Simulation summary

compound & symmetry & case & functional & tensile surface stress τ averaged over in-plane directions [N/m] \\
\hline
orthorhombic SrSn4Te5 (103) surface & Immm & terminated by SnTe over SnTe and SrTe & r2SCAN+rVV10 & -0.2 \\